Calculated properties

When vacancies created by randomly removing Si atoms in RhSi (rhodium silicide) (space group #198) (6.2 defects per 100 lattice sites, i.e. 12% of the Si sublattice) is calculated with GGA-PBEsol, the density is 8.46 g/cm³ and the volume change from the perfect crystal with as many sites (uncertain by 0.5 points or more) is -2.0 %. We ran rev-vdW-DF2 on solid Sn(C6H11S)4 (C6H11S has SMILES [S-]C1CCCCC1) (2 formula units per primitive cell of the P42/n molecular crystal) and found that its density is 1.405 g/cm³, its lattice constant a is 11.714 Å, its lattice constant c is 9.981 Å and its lowest optical phonon wavenumber at Γ is 31 cm-1.